Simulation summary

r²SCAN+rVV10 run on α-In2Se3-structured GaInS2Se monolayer ordered S-Ga-Se-In-S from its bottom face, polar form with its fourfold metal at the bottom, uniform polarization reversal at fixed lattice, starting from fourfold metal below and sixfold above, s = path length over all atoms (remark: not checked against measurements) finished: electric potential of the vacuum above relative to the vacuum below at s = 0.34 Å = -1.55 V, electric potential of the vacuum above relative to the vacuum below at s = 0.68 Å = -1.48 V, electric potential of the vacuum above relative to the vacuum below at s = 1.02 Å = -1.36 V, electric potential of the vacuum above relative to the vacuum below at s = 1.36 Å = -1.21 V, electric potential of the vacuum above relative to the vacuum below at s = 1.71 Å = -0.99 V, electric potential of the vacuum above relative to the vacuum below at s = 2.04 Å = -0.72 V